DFT results

formula & symmetry & system & theory & remark & net spin moment of the cell [μB] & largest spin moment on one atom [μB] \\
\hline
InGaAl2Se6 & P1 & Ti substituting for Al (site 1 of 2), 16.7% Ti & PBEsol & - & 1 & 0.636 \\
ordered Cd$_{0.2}$Zn$_{0.8}$S & R3m & N-for-S substitution (N$_{\mathrm{S}}$) (site 2 of 5), 20% N & PBE & - & 0.903 & 0.504 \\
orthorhombic tridymite (silica) & C222$_1$ & B-for-Si substitution (B$_{\mathrm{Si}}$), 1 in 12 & PBEsol & - & 1 & 0.166 \\
AgHF2 & R-3m & Mn substituting for Ag, 1 in 8 & LDA & doubtful: the moment doesn't fit the electron count, so bands are partly filled on this k-mesh & 5.074 & 4.861 \\
InGa5N6 & P3m1 & Hg substituting for Ga (site 1 of 5), 1 in 15 & PBEsol & doubtful & 0.249 & 0.032 \\
O$_6$Si$_2$Ti & C2 & P-for-O substitution (P$_{\mathrm{O}}$) (site 3 of 3), 16.7% P & PBEsol & - & 1 & 0.297 \\
rutile MnF2 & P42/mnm & Cr substituting for Mn, 1 in 8 & PBEsol & - & 1 & 4.418 \\
GeSi3O8 & Immm & Ag substituting for Si (site 1 of 2), 1 in 9 & PBEsol & doubtful & 0.333 & 0.126 \\